Calculated properties

rock-salt PbSe [Fm-3m, cubic], zirconium on the lead site, 1 of 16 replaced by r2SCAN+rVV10 (remark: doubtful: the moment doesn't fit the electron count, so bands are partly filled on this k-mesh) -> total spin moment ms of the cell 1 μB, largest atomic spin magnetic moment 0.168 μB
tetragonal ZnTa2N4 [I41/amd, tetragonal], copper on the zinc site, 1 of 4 replaced by PBEsol+U (remark: doubtful: the moment doesn't fit the electron count, so bands are partly filled on this k-mesh) -> total spin moment ms of the cell 0.708 μB, largest atomic spin magnetic moment 0.233 μB
monoclinic Ba2Zr3O8 [C2/m, monoclinic], lutetium on the zirconium site (site 1 of 2), 1 of 6 replaced by r2SCAN -> total spin moment ms of the cell 1 μB, largest atomic spin magnetic moment 0.140 μB
rutile SnO2 [P42/mnm], Na substituting for Sn, 6.25% Na by PBEsol (remark: doubtful: the moment doesn't fit the electron count, so bands are partly filled on this k-mesh) -> total spin moment ms of the cell 2.736 μB, largest atomic spin magnetic moment 0.321 μB
tetragonal AgIn4AlTe8 [P-42m, tetragonal], bismuth on the tellurium site (next to 1 Ag and 2 In), 1 of 16 replaced by DD-RSH-CAM (remark: doubtful) -> total spin moment ms of the cell 1 μB
trigonal TiSn3SSe7 [P3m1, trigonal], nitrogen on the selenium site (site 4 of 7), 1 of 28 replaced by BEEF-vdW -> total spin moment ms of the cell 0.933 μB, largest atomic spin magnetic moment 0.545 μB
ilmenite-type ZnSiO3 [R-3, rhombohedral], sodium on the zinc site, 1 of 8 replaced by r2SCAN -> total spin moment ms of the cell 1 μB, largest atomic spin magnetic moment 0.063 μB
SnSiGe2 [P3m1], Bi substituting for Sn (site 1 of 4), 1 in 12 by r2SCAN (remark: doubtful) -> total spin moment ms of the cell 0.424 μB, largest atomic spin magnetic moment 0.050 μB
tetragonal ordered Cd0.8Zn0.2S [I-4, tetragonal], arsenic on the sulfur site (next to 4 Cd), 1 of 15 replaced by PBEsol (remark: doubtful: the moment doesn't fit the electron count, so bands are partly filled on this k-mesh) -> total spin moment ms of the cell 0.781 μB, largest atomic spin magnetic moment 0.168 μB
trigonal KInBr3 [P-3, trigonal], calcium on the potassium site (9-fold site), 1 of 8 replaced by LDA (remark: doubtful: the moment doesn't fit the electron count, so bands are partly filled on this k-mesh) -> total spin moment ms of the cell 0.776 μB, largest atomic spin magnetic moment 0.157 μB
monoclinic AgPbBr3 [Pm, monoclinic], neutral bromine vacancy defect (site 1 of 3), cell size N_atoms = 35 by r2SCAN+rVV10 -> total spin moment ms of the cell 1 μB, largest atomic spin magnetic moment 0.190 μB
anti-K2NiF4-type Ca4Bi2O, neutral calcium vacancy defect (10-fold site), cell size N_atoms = 35 by PBEsol (remark: doubtful) -> total spin moment ms of the cell 0.357 μB, largest atomic spin magnetic moment 0.030 μB
β-NiB4O7, silicon on the boron site (site 2 of 2), 1 of 16 replaced by BEEF-vdW -> total spin moment ms of the cell 7 μB, largest atomic spin magnetic moment 1.514 μB
beta-Ge3N4 [P63/m], Ni substituting for Ge, 16.7% Ni by r2SCAN (remark: doubtful: the moment doesn't fit the electron count, so bands are partly filled on this k-mesh) -> total spin moment ms of the cell 2.75 μB, largest atomic spin magnetic moment 1.451 μB
trigonal Bi4Sb2Se3Te6 [P3m1, trigonal], neutral bismuth vacancy defect (site 1 of 4), cell size N_atoms = 45 by r2SCAN (remark: doubtful: the moment doesn't fit the electron count, so bands are partly filled on this k-mesh) -> total spin moment ms of the cell 1.495 μB, largest atomic spin magnetic moment 0.340 μB
orthorhombic Cu2CdSiS4 [Pmn21, orthorhombic], rhodium on the copper site, 1 of 8 replaced by SOGGA11 -> total spin moment ms of the cell 2 μB, largest atomic spin magnetic moment 1.119 μB